Simulation summary

I(Te) (site 1 of 2) in Sc₄AsTe₃ in No. 139 (site fraction 1/12) was studied in vdW-DF3-opt2, where its near-Fermi-level density of states (DOS, window half-width ≈ 0.4 eV) equals 0.663 states/eV per atom.

Si(Ti) in AgTi₂ in No. 139 (site fraction 1/18) was studied in r2SCAN+SOC, where its near-Fermi-level density of states (DOS, window half-width ≈ 0.4 eV) equals 0.739 states/eV per atom.

Within optB88-vdW, a neutral Pt vacancy in YPt2Zn in P4/mmm (32-atom cell) is found to have a near-Fermi-level density of states (DOS, window half-width ≈ 0.4 eV) of 0.294 states/eV per atom.

Zr₂Hf in No. 189 was studied in HSE06 hybrid DFT, where its near-Fermi-level density of states (DOS, window half-width ≈ 0.4 eV) equals 0.667 states/eV per atom.

Sn substituting for Ga in Ba3Ga2Si4 in C2/m (1 in 6) was studied in HSE06 hybrid DFT, where its near-Fermi-level density of states (DOS, window half-width ≈ 0.4 eV) equals 0.360 states/eV per atom.

Within r2SCAN+SOC, neutral Va(Sr) (site 2 of 2) in ordered Sr₄As₀.₅P₂.₅ in No. 82 (28-site supercell) is found to have a near-Fermi-level density of states (DOS, window half-width ≈ 0.4 eV) of 0.899 states/eV per atom.

Bi₂FeO₆ in No. 136 was studied in AM05, where its near-Fermi-level density of states (DOS, window half-width ≈ 0.4 eV) equals 0.339 states/eV per atom, its spin polarization near the Fermi level equals -1.80 % and its maximum local spin moment equals 3.579 μB.

Within DFT (PBEsol), neutral Va(Si) (4-fold site) in GaCu₄Ca₂Si₃ in No. 115 (30-site supercell) is found to have a near-Fermi-level density of states (DOS, window half-width ≈ 0.4 eV) of 0.425 states/eV per atom.

Within r2SCAN+D3(BJ), P substituting for Se (site 1 of 4) in 6R-TaSe2 in R3m (1 in 16) (remark: doubtful: the cells may differ in a second way, such as a distortion that only some of them made, so their differences needn't come from the stated change) is found to have a near-Fermi-level density of states (DOS, window half-width ≈ 0.4 eV) of 0.488 states/eV per atom.

Neutral Va(Rh) (5-fold site) in Rh₃La₂MgGe₄ in No. 115 (30-site supercell) was studied in HISS, where its near-Fermi-level density of states (DOS, window half-width ≈ 0.4 eV) equals 0.431 states/eV per atom.

Within r2SCAN meta-GGA, neutral Mg(Zn) in ordered Mg₀.₈₇₅Zn₀.₁₂₅ in No. 156 (72-site supercell) is found to have a near-Fermi-level density of states (DOS, window half-width ≈ 0.4 eV) of 0.323 states/eV per atom.

Within DFT (PBEsol), Y(Sr) in ordered Sr₀.₅Ca₀.₅Ag in No. 123 (site fraction 1/8) is found to have a near-Fermi-level density of states (DOS, window half-width ≈ 0.4 eV) of 0.665 states/eV per atom.

Within HSE06 hybrid DFT, Fe(Ni) in Ni₂YbB₂C in No. 139 (25% Fe-doped) is found to have a near-Fermi-level density of states (DOS, window half-width ≈ 0.4 eV) of 0.362 states/eV per atom.

Neutral Hᵢ in Zn₃Pt in No. 221 (32-site supercell) was studied in MGGAC, where its near-Fermi-level density of states (DOS, window half-width ≈ 0.4 eV) equals 0.244 states/eV per atom.

Ni₆Ta₇ in No. 166 was studied in r2SCAN+rVV10, where its near-Fermi-level density of states (DOS, window half-width ≈ 0.4 eV) equals 0.880 states/eV per atom.

Ni(In) (6-fold site) in In₃Pd₂ in No. 164 (site fraction 1/18) was studied in r2SCAN meta-GGA, where its near-Fermi-level density of states (DOS, window half-width ≈ 0.4 eV) equals 0.414 states/eV per atom.

The (001) face of Pt₂SrAs₂ in No. 14 (slab thickness = 13.3 Å) was studied in DFT (PBEsol), where its near-Fermi-level density of states (DOS, window half-width ≈ 0.4 eV) equals 0.456 states/eV per atom.

La(Y) in Ni₄MnY in No. 216 (site fraction 1/4) was studied in r2SCAN+rVV10, where its near-Fermi-level density of states (DOS, window half-width ≈ 0.4 eV) equals 0.702 states/eV per atom, its spin polarization near the Fermi level equals -50.20 %, its net spin magnetization integrated over the cell equals 22.6 μB and its maximum local spin moment equals 4.209 μB.

Neutral Teᵢ in Pd₂Te₃ in No. 164 (30-site supercell) was studied in r2SCAN+rVV10, where its near-Fermi-level density of states (DOS, window half-width ≈ 0.4 eV) equals 0.505 states/eV per atom.

Ga₄Pt₁₃Y₆ in No. 229 was studied in DFT (PBEsol), where its near-Fermi-level density of states (DOS, window half-width ≈ 0.4 eV) equals 0.378 states/eV per atom.

Pt(Au) in L12 Cu₃Au (site fraction 1/8) was studied in r2SCAN meta-GGA, where its near-Fermi-level density of states (DOS, window half-width ≈ 0.4 eV) equals 0.265 states/eV per atom.

Within r2SCAN+SOC, Ga(B) in Pd₉Ca₃B₂Ge in No. 164 (site fraction 1/4) is found to have a near-Fermi-level density of states (DOS, window half-width ≈ 0.4 eV) of 0.315 states/eV per atom.

Cd(Mg) (8-fold site) in Au₃Mg₅ in No. 193 (site fraction 1/20) was studied in HSE06 hybrid DFT (remark: doubtful), where its near-Fermi-level density of states (DOS, window half-width ≈ 0.4 eV) equals 0.287 states/eV per atom.

Within HSEsol, PtRh₂YB in No. 10 is found to have a near-Fermi-level density of states (DOS, window half-width ≈ 0.4 eV) of 0.053 states/eV per atom.